Computed values

* Nb3Ta2Cs5O10F10 (space group No. 7): an optimally tuned hybrid (PBE-based) tuned share of exact exchange at short range 25.0 %, spread of the Wannier function that it's tuned on 1.08 Å²
* Cd3Ti7C4 (space group No. 166): DFT-r2SCAN energy of formation -0.70 eV per atom
* NbSeBr3 (space group P2/c), (110) surface: r2SCAN+rVV10 surface energy 0.16 J/m²
* Al8Mn2C5 (space group No. 166), (10-14) surface: DFT-r2SCAN surface energy 1.42 J/m²
* ordered Hg0.5Zn0.5Te (space group No. 122): r2SCAN+rVV10 density 6.94 g/cm³, energy above competing phases 3 meV/atom, cohesive energy 2.20 eV/atom
* NaMo2O6 (space group P4/n): r2SCAN+U (remark: the magnetic order is undecided) largest atomic moment 0.22 μB, magnetisation 0.00 T, size of the spin polarisation at Fermi level 0.00 %, lead of parallel spins over the best other order -6 meV per magnetic atom
* BaLaAlGeO6 (space group F-43m), temperature: 300: DFT-r2SCAN lattice thermal conductivity in its best direction at 300 K by the Boltzmann equation in r2SCAN 3.53 W/(m K), mean lattice thermal conductivity with one isotope of each element at 300 K by the Boltzmann equation in r2SCAN 3.54 W/(m K), share of the heat-carrying phonons' scattering that is by four-phonon collisions at 300 K by the Boltzmann equation in r2SCAN 20.1 %, free path beyond which half of the heat is carried at 300 K by the Boltzmann equation in r2SCAN 4.8 nm, lattice thermal conductivity along a at 300 K by the Boltzmann equation in r2SCAN 3.53 W/(m K), lattice thermal conductivity along b at 300 K by the Boltzmann equation in r2SCAN 3.53 W/(m K)
* YZrNbB6 (space group P6mm): DFT-r2SCAN energy of formation -0.87 eV per atom